Simulation summary

formula, system, functional, Bader charge of the reacting W atom at the transition state [e], Bader charge of the reacting Hf atom at the transition state [e], Bader charge of the reacting Cl atom at the transition state [e]
pristine W(110), "reaction HfCl4 → HfCl3* + Cl* at a full inhibitor layer of (dimethylamino)dimethyl(3,3,3-trifluoropropyl)silane (bound by SiMe2(C2H4CF3)(NMe2) → SiC6H13NF3* + CH3*; 1.3 per nm²), less one molecule per cell,, 1.48 nm² cell", r²SCAN+rVV10, 0.12, 1.84, -0.66